Calculated properties

Task: estimate the r2SCAN+rVV10 result for the (010) surface of LaReO7C (space group Iba2, orthorhombic).
Answer: ionization potential (IP) 8.32 eV

Q: What does r2SCAN give for Al4Pd2Ni13W (space group P4/m, tetragonal) (remark: the magnetic order is undecided)?
A: The max. atomic moment is 0.24 μB, the magnetisation μ_0M is 0.07 T, the magnitude of the spin polarisation P at the Fermi energy is 69 % and the lowest energy among non-FM spin configurations, referenced to FM is 3 meV per magnetic atom.